Calculated properties

## NH3-assisted hydrolysis of the Si–O bond in the SiO2 cluster model Si(OSiH3)3-OH in aqueous solution, 3 added explicit waters, c(etchant) = 1 mol/L, along the associative path
PBE0-D3(BJ)/SMD//B3LYP-D4 results
remark: this method missed its lab check
Gibbs free energy of association of the separated reactants into the reactant complex at 25 °C: 0.2 kJ/mol
Gibbs free energy change at 25 °C from the separated reactants to transition state 1 (Si-O bond-forming step): 64.8 kJ/mol
G_rel of the 1st intermediate (adduct, T = 25 °C, referenced to separated reactants): 47.2 kJ/mol
Gibbs energy ΔG of the 2nd intermediate (addition complex) relative to the infinitely separated reactants at 25 °C: 35.4 kJ/mol
Gibbs free energy change at 25 °C from the isolated reactants to the third transition state (transfer of hydrogen): 54.6 kJ/mol
TS4 Gibbs energy ΔG referenced to the separate reactants at 25 °C (Si–O bond rupture): 62.1 kJ/mol

## a shorted capacitor of tetragonal (P4mm) PbZr0.5Ti0.5O3 (001) between Rh(001) electrodes, 17 cation planes thick, ending in (Zr,Ti)O2, ordered alloy, fcc Rh strained to fit the film, abrupt single-domain model
LDA on r2SCAN+rVV10 geometries results
remark: not checked against measurements; the electrode is strained by up to 6.0%; a band edge may be pinned at the Fermi level
out-of-plane electric field Ez inside the film (negative if antiparallel to P): -2.6 MV/cm

## cubic zinc monosulfide, aluminum diffusing interstitially, path: the lowest for long-range travel, charge +1
PBEsol results
remark: a rival form or path lies close; not checked against measurements
minimum eigenvalue of ΔPij = Pij(saddle) − ⟨Pij(ground state)⟩, averaged over orientations, P being the elastic dipole tensor (positive for expansion): -1.6 eV
second-largest eigenvalue of the migration dipole tensor P_sad − ⟨Pgs⟩, ground state averaged over its orientations, positive sign for dilation: -0.1 eV
largest principal value of the saddle-point elastic dipole tensor relative to the orientationally averaged ground-state dipole tensor (positive for lattice expansion): 8.2 eV

## interstitial O beneath the Al-terminated (110) surface of γ-TiAl, indices of the four-atom cell, the most weakly bound atom of an adsorbed layer of 10.2 O atoms/nm² (7 per cell), with the others left on the surface, most stable site up to 2.15 Å deep
rev-vdW-DF2 results
remark: this method missed its lab check on pure metals; metastable, as a structure with another adatom moved lies lower
energy referenced to oxygen adsorbed on the surface: 0.30 eV

## chlorine substituting for oxygen in amorphous gallium zinc oxide with Ga:Zn = 1:1, O site, d(Ga–O) = 1.85, 1.89 Å and d(Zn–O) = 1.97 Å in the defect-free cell
DD-PBE0 results
remark: a learned potential made the glass; not checked against measurements; one site in one model
Fermi level, counted upwards from the conduction band minimum, at which the ion takes two electrons and parts into a neutral O vacancy and a distant ion (charge +1): -0.63 eV

## bare diamond(100), with symmetric dimers (2×1), C atom (bonded to O and 2 C, and to C of the surface; one of 2 alike) of intact adsorbed acetylacetone (enol), coverage 0.99 per nm²
r2SCAN ΔSCF on r2SCAN+rVV10 geometries results
remark: not checked against measurements; at best metastable, as a reacted form is lower
ΔEB(C 1s) relative to C bonded to O and 2 C in the free Hacac molecule, C–O 1.25 Å, C–C 1.43–1.50 Å: -1.05 eV
initial-state part of the C 1s shift (relative to C bonded to O and 2 C in gaseous Hacac, C-O 1.25 Å, C-C 1.43 to 1.50 Å): 0.51 eV
final-state (screening) part of the C 1s shift (relative to C bonded to O and 2 C in gaseous Hacac, C-O 1.25 Å, C-C 1.43 to 1.50 Å): -1.56 eV

## amorphous In-Ga-Zn oxide (In:Ga:Zn = 3:1:1), O atom (bonded to 3 In and 1 Ga; 2.88 Å from the defect) at an O vacancy (charge 0; the missing O was bonded to 3 In; nearest metals In at 1.7 Å, In at 1.9 Å, In at 2.0 Å, In at 3.6 Å and Zn at 3.7 Å)
r2SCAN results
remark: such values missed their lab check; a learned potential made the glass
¹⁷O NMR quadrupolar coupling parameter C_Q: 3.52 MHz
quadrupolar asymmetry parameter ηQ: 0.30

## amorphous multicomponent oxide with In, Ga and Zn cations in a mole ratio of 4:2:3, Zn atom (neighbours O at 1.92, 2.01 and 2.14 Å; nearest metal Zn at 2.68 Å; 3.04 Å from the defect) with the most spin in its sphere at an O vacancy holding one H (charge 0; as H on metal; the missing O was bonded to 3 In; nearest metals In at 2.0 Å, In at 2.0 Å, In at 2.3 Å, Zn at 2.8 Å and Zn at 3.0 Å)
r2SCAN results
remark: a learned potential made the glass; it may ionize in a larger cell; this form is never the stable one in HSE06
Ns↑ − Ns↓ in the atom's PAW sphere: 0.115 electrons
p contribution to the atom's net spin in its projector augmented-wave (PAW) sphere: 0.066 electrons
d component of the site-projected spin magnetisation (PAW sphere): -0.007 electrons

## cubic ordered Ga0.25Al0.75P [P-43m], point defect I_P, alloy with an ordered atomic arrangement
r2SCAN results
minimum I–Al interatomic distance in charge state +2: 2.75 Å
distance of the I atom from the lattice site, charge +2: 0.01 Å
minimum I–Al interatomic distance in charge state 0: 2.70 Å
distance of the I atom from the lattice site, charge 0: 0.06 Å

## F_Se point defect in unsupported puckered 2D SnSe
rev-vdW-DF2 results
ground-state charge for electron chemical potential at midgap: 1 e

## Ni(CH3C(O)CHC(CH2)O)(acac) adsorbed on Al-terminated NiAl(100), acac: acetylacetonate
optB88-vdW//rev-vdW-DF2 results
remark: the same calculation in rev-vdW-DF2 missed its lab check; some starts fell apart, so it may be short-lived
formation energy taking Ni(s), CH4(g), H2O(g) and H2(g) as the reference states: 3.89 eV

## GaN (gallium mononitride), Fe_Ga-Cd_Ga complex, charge 0, spin 2, about C1 symmetry, nucleus: Ga with 4 N at 1.93 to 1.96 Å, 3.23 Å from the atom with the most spin
r2SCAN on HSE06 geometries results
remark: the isotropic part lacks core polarization; in a test radical the isotropic part was over 25% off the all-electron value
isotropic hyperfine parameter a(⁶⁹Ga): 22.8 MHz
axial hyperfine coupling constant b of ⁶⁹Ga (with A∥ = a + 2b): 2.11 MHz

## fluorinated monoclinic HfO2(001) with 7.6 × 10¹⁴ bridging F atoms/cm², surface O atom (bonded to H and 2 Hf; 0.1 Å below the adsorbate-free surface's top heavy atom) beside reacted hexafluoroacetylacetone (enol) (split into C5HF6O2 (on Hf) and H (on O)), θ = 0.95 nm⁻²
HSE06 ΔSCF on r2SCAN+rVV10 geometries results
remark: its lab check passed, but had no case like this; one of several forms of this termination; the surface is metastable, as it has a lower form; other products may be lower
EB(O 1s) (adsorbate-free surface E_vac = 0, calibrated to one experimental line): 538.42 eV
O 1s BE shift from the substrate signal: 1.94 eV

## reaction CHC* → CH* + C* on Al/Cu-terminated η2-CuAl(001) (axes b < c < a)
harmonic transition-state theory on rev-vdW-DF2 results
remark: this method missed its lab check on barriers; the surface itself rearranges
log10 of the forward rate constant in s⁻¹ at 200 °C: -6.2
log10 of the forward rate constant in s⁻¹ at 300 °C: -3.0
log10 of the forward rate constant in s⁻¹ at 400 °C: -0.8
log10(k_rev/s⁻¹) at 300 °C, per site at unit coverages: -0.7

## α-aluminum(III) oxide, Mg_Al-Ca_Al complex, ground-state structure at each charge state q
DD-r2SCAN results
remark: not checked against measurements
relaxation volume in charge state 0: 17.6 Å³
strain derivative of the formation energy in charge state 0 under tensile biaxial strain in the (001) plane: -507 meV/%
strain sensitivity of the defect formation energy under [100] uniaxial tensile stress, signed minimum over orientations (q = 0): -240 meV/%
maximum ∂E_form/∂ε over orientations, uniaxial tension along [100] with lateral relaxation, charge state 0: -130 meV/%

## the aqueous cleavage of the Si-O bond of Si(OH)2-O in the ring Si(OH)2O(SiH2O)4 (a cluster model of SiO2) by H3PO4 with H3O⁺, 3 further explicit waters, etchant at 1 mol/L, its parts already together, associative path
ωB97M-V/SMD//B3LYP-D4 results
remark: this method missed its lab check; the vibrations don't confirm a saddle
relative electronic energy of TS3 (Si-O scission, separated reactants set to zero): -16.1 kJ/mol